Computed values

DFT-r2SCAN run on Pt4InSn (space group Amm2), (001) surface finished: specific surface energy = 0.98 J/m2
r²SCAN+rVV10 run on tetragonal Ta2Ni(101)/monoclinic ZnWO4(110) stack (remark: this method failed a lab check: work of separation) finished: interfacial work of separation = 2.62 J/m2
r²SCAN+rVV10 run on rhombohedral PdCoO2(0001)/orthorhombic BiTi8O7(010) stack finished: interfacial work of separation = 4.11 J/m2, minimum interfacial distance = 2.22 Å, contact potential across the interface = 1.43 eV
r²SCAN+rVV10 with HSE06 band edges run on hexagonal Ti(0001)/cubic Li3Sb(110), lattice match 4 (remark: this method failed a lab check: a barrier's change between two metals on one substrate) finished: electron injection barrier = 0.0481 eV, hole injection barrier = 0.980 eV